- Al₃Sc [Pm3̄m], Ir-on-Al substitution: RPBE (remark: not checked against measurements) defect formation energy relative to the lowest-energy Ir site at the Al-rich limit where a native defect becomes spontaneous 0.00 eV, defect formation energy relative to the lowest-energy Ir site at the Sc-rich limit where a native defect becomes spontaneous 0.00 eV, E_f − E_f,min for Ir sites at mid-range chemical potentials 0.00 eV
- NiSi [Pnma], Ir on Ni's site: DFT-r2SCAN (remark: not checked against measurements) defect formation energy relative to the lowest-energy Ir site at the Ni-rich limit where a native defect becomes spontaneous 0.00 eV, defect formation energy relative to the lowest-energy Ir site at the Si-rich limit where a native defect becomes spontaneous 0.00 eV, E_f − E_f,min for Ir sites at mid-range chemical potentials 0.00 eV